Computed values

r2SCAN+D3(BJ) run on Pb4H6Cl10Si4 in P-1, at 3 GPa (remark: without LO-TO splitting) finished: highest phonon wavenumber at q = 0 (without LO–TO splitting) = 1870 1/cm
DFT (PBEsol) run on ScPO₄ in P6₂22 (remark: without LO-TO splitting) finished: highest phonon wavenumber at q = 0 (without LO–TO splitting) = 1162 1/cm
DFT-LDA run on Ta₂Pt₂AlIn in P-4m2 (remark: without LO-TO splitting) finished: highest phonon wavenumber at q = 0 (without LO–TO splitting) = 299 1/cm
DFT-LDA run on Cr2Ir2Co2GaSi in P-4m2 (remark: without LO-TO splitting) finished: highest phonon wavenumber at q = 0 (without LO–TO splitting) = 350 1/cm